Q: What does transition-state theory on optB88-vdW//r2SCAN+rVV10 (no better than guessing on published processes) give for the initial uptake of isopropoxodimethylaluminium after the inhibitor (dimethylamino)trimethylsilane (100 Pa; a full layer wherever it stays) on clean Ru(0001) vs. amorphous Al2O3 with 7.2 OH/nm² (precursor at 10 Pa) (remark: r2SCAN+rVV10 missed its lab check on sticking probabilities; first steps on ideal surfaces, not a film's selectivity; one patch of a glass that a learned potential made; the slab has a lower form; this approach missed its lab check on selectivity; uptake on Ru(0001) is rough)?
A: The log10 of the uptake rate ratio of Ru(0001) to Al2O3 at 150 °C is -0.4.